First-principles data

Within r²SCAN0, Sr7Zr8Sn(BO3)16 (No. 148) is found to have a density ρ of 4.13 g/cm³ and a formation energy ΔE_cp relative to the most competing phases of 24 meV per atom.
Within DFT (r2SCAN), SmFe2SiC (Cmcm) is found to have a density ρ of 7.13 g/cm³, a formation energy ΔE_cp relative to the most competing phases of 7 meV per atom and a density of states at the Fermi level of 0.38 per eV per atom.
Within DFT (r2SCAN), In7Ga24VN32 (No. 215) is found to have a density ρ of 6.30 g/cm³, a formation energy ΔE_cp relative to the most competing phases of 71 meV per atom, a cohesive energy E_c of 4.28 eV atom⁻¹ and a density of states at the Fermi level of 0.03 per eV per atom.
Sr2Ag5Sn3 (No. 72) was studied in DFT (r2SCAN), where its density ρ equals 7.14 g/cm³, its formation energy ΔE_cp relative to the most competing phases equals 45 meV per atom, its cohesive energy E_c equals 3.09 eV atom⁻¹ and its density of states at the Fermi level equals 0.36 per eV per atom.
Within r²SCAN+rVV10, Gd2SnI2 (No. 164) is found to have a density ρ of 6.34 g/cm³, a formation energy ΔE_cp relative to the most competing phases of -10 meV per atom and a cohesive energy E_c of 4.27 eV atom⁻¹.
Within DFT (r2SCAN), Ag5Pb2O6 (No. 162) is found to have a density ρ of 8.78 g/cm³, a formation energy ΔE_cp relative to the most competing phases of -10 meV per atom, a cohesive energy E_c of 3.40 eV atom⁻¹ and a density of states at the Fermi level of 0.10 per eV per atom.
When Sm3SiS6Cl (orthorhombic) is measured, the density is 4.62 g/cm³ (single crystal, calculated from X-ray cell). Sm3SiS6Cl (No. 4) was studied in DFT (r2SCAN), where its density ρ equals 4.74 g/cm³ and its formation energy ΔE_cp relative to the most competing phases equals 19 meV per atom.
Within DFT (r2SCAN), MgPd2 (No. 227) is found to have a density ρ of 7.76 g/cm³, a cohesive energy E_c of 3.70 eV atom⁻¹ and a density of states at the Fermi level of 0.579 per eV per atom.
MgScAlO4 (No. 10) was studied in r²SCAN+rVV10, where its density ρ equals 3.57 g/cm³, its formation energy ΔE_cp relative to the most competing phases equals 39 meV per atom and its cohesive energy E_c equals 6.47 eV atom⁻¹.
Sr2MgWO6 (I4/m) was studied in r²SCAN+rVV10, where its density ρ equals 6.50 g/cm³, its formation energy ΔE_cp relative to the most competing phases equals -58 meV per atom and its cohesive energy E_c equals 6.20 eV atom⁻¹.
Mg2SiSe4 (Pnma) was studied in DFT (r2SCAN), where its density ρ equals 3.97 g/cm³, its formation energy ΔE_cp relative to the most competing phases equals -18 meV per atom and its cohesive energy E_c equals 3.69 eV atom⁻¹.
Within r²SCAN+rVV10, CuAl3P2Se2 (No. 115) is found to have a density ρ of 3.63 g/cm³, a formation energy ΔE_cp relative to the most competing phases of 6 meV per atom and a cohesive energy E_c of 4.21 eV atom⁻¹.
Within DFT (r2SCAN), YIr3Ga2 (P6/mmm) is found to have a density ρ of 13.08 g/cm³, a formation energy ΔE_cp relative to the most competing phases of 17 meV per atom, a cohesive energy E_c of 5.90 eV atom⁻¹ and a density of states at the Fermi level of 0.48 per eV per atom.
Within r²SCAN+U, Cu4Mo5O17 (P-1) is found to have a density ρ of 5.26 g/cm³ and a formation energy ΔE_cp relative to the most competing phases of 16 meV per atom.
Y3Ni7B2 (No. 194) was studied in DFT (r2SCAN), where its density ρ equals 7.38 g/cm³, its formation energy ΔE_cp relative to the most competing phases equals -13 meV per atom, its cohesive energy E_c equals 5.25 eV atom⁻¹ and its density of states at the Fermi level equals 0.49 per eV per atom.
Within r²SCAN+rVV10, K8Pb3CdCl16 (C2/m) is found to have a density ρ of 3.21 g/cm³, a formation energy ΔE_cp relative to the most competing phases of 15 meV per atom and a cohesive energy E_c of 3.33 eV atom⁻¹.
Zr2Te (No. 62) was studied in DFT (r2SCAN), where its density ρ equals 7.45 g/cm³, its formation energy ΔE_cp relative to the most competing phases equals 1 meV per atom, its cohesive energy E_c equals 5.29 eV atom⁻¹ and its density of states at the Fermi level equals 0.63 per eV per atom.
Sc2AsTe (R-3m) was studied in DFT (r2SCAN), where its density ρ equals 5.29 g/cm³, its formation energy ΔE_cp relative to the most competing phases equals 38 meV per atom, its cohesive energy E_c equals 4.81 eV atom⁻¹ and its density of states at the Fermi level equals 0.47 per eV per atom.
Sn3Te (No. 123) was studied in r²SCAN+rVV10, where its density ρ equals 6.81 g/cm³, its formation energy ΔE_cp relative to the most competing phases equals 67 meV per atom, its cohesive energy E_c equals 3.30 eV atom⁻¹ and its density of states at the Fermi level equals 0.37 per eV per atom.
Ti3Zn2N (No. 213) was studied in DFT (r2SCAN), where its density ρ equals 6.02 g/cm³, its formation energy ΔE_cp relative to the most competing phases equals 48 meV per atom, its cohesive energy E_c equals 4.47 eV atom⁻¹ and its density of states at the Fermi level equals 0.74 per eV per atom.
Li2GaBO4 (No. 82) was studied in DFT (r2SCAN), where its density ρ equals 3.70 g/cm³ and its cohesive energy E_c equals 5.30 eV atom⁻¹.
ordered Hg0.2Cd0.8Te (No. 160) was studied in DFT (r2SCAN), where its density ρ equals 6.06 g/cm³, its formation energy ΔE_cp relative to the most competing phases equals 2 meV per atom and its cohesive energy E_c equals 2.10 eV atom⁻¹.
Within r²SCANh, Sn7MoO16 (No. 5) is found to have a density ρ of 6.99 g/cm³ and a formation energy ΔE_cp relative to the most competing phases of 35 meV per atom.
CrWO4 (No. 12) was studied in DFT (r2SCAN), where its density ρ equals 7.95 g/cm³, its formation energy ΔE_cp relative to the most competing phases equals -23 meV per atom and its cohesive energy E_c equals 6.15 eV atom⁻¹.